V₂O₃F (Pc), transition: Curie
functional: PBE+U fit to orders, Monte Carlo
Curie temperature TC by total-energy mapping: 138 K

MnCrTe₂I (Pnma), transition: Curie
functional: r2SCAN fit to orders, Monte Carlo
Curie temperature TC by total-energy mapping: 291 K

MnVO₃ (Cmcm), transition: Curie
functional: r2SCAN+U fit to orders, Monte Carlo
Curie temperature TC by total-energy mapping: 72 K
measured: MnVO3 (triclinic ilmenite (phase I), P-1): Curie temperature = 70 K

Fe3CrO6 (R3), transition: Curie
functional: r2SCAN+U fit to orders, Monte Carlo
Curie temperature TC by total-energy mapping: 619 K

CrGeTe₃ (R3̄)
functional: r2SCAN+rVV10 fit to orders, Monte Carlo
Curie temperature TC by total-energy mapping: 127 K
measured: Curie temperature = 30 K (exfoliated bilayer, in 0.075 T field, approximate, Kerr rotation)

KPtCrF₆ (F4̄3m)
functional: r2SCAN+U fit to orders, Monte Carlo
Curie temperature TC by total-energy mapping: 221 K

AgCrSe₂ (R3m), transition: Curie
functional: r2SCAN fit to orders, Monte Carlo
Curie temperature TC by total-energy mapping: 180 K

Rb₃Co₂O₅ (Pm), transition: Curie
functional: r2SCAN+U fit to orders, Monte Carlo
Curie temperature TC by total-energy mapping: 353 K

Ca₂V₃O₈ (C2/m)
functional: r2SCAN+U fit to orders, Monte Carlo
Curie temperature TC by total-energy mapping: 37 K

Cs₃CoFeO₅ (Pm), transition: Curie
functional: r2SCAN+U fit to orders, Monte Carlo
Curie temperature TC by total-energy mapping: 482 K

LaMnO3 (P21/c)
functional: r2SCAN+U fit to orders, Monte Carlo
Curie temperature TC by total-energy mapping: 565 K
measured: LaMnO3 (phase not stated): Curie temperature = 170 K (nonstoichiometric, 20% Mn4+, neutron diffraction)

Mn2OF3 (Cmcm), transition: Curie
functional: r2SCAN+U fit to orders, Monte Carlo
Curie temperature TC by total-energy mapping: 155 K